Calculated properties

Calculations on Ta₃B₄ (space group Immm) with DFT-r2SCAN (remark: not checked against measurements) yield a square of the intraband plasma energy along the a axis of 44.3 eV², a (ħω_p,b)² of 35.8 eV² and a c-axis Drude plasma energy squared of 32.0 eV².

Calculations on ScPtGa (space group Pnma) with r²SCAN with spin–orbit coupling (remark: not checked against measurements) yield a square of the intraband plasma energy along the a axis of 27.4 eV², a (ħω_p,b)² of 18.2 eV² and a c-axis Drude plasma energy squared of 10.7 eV².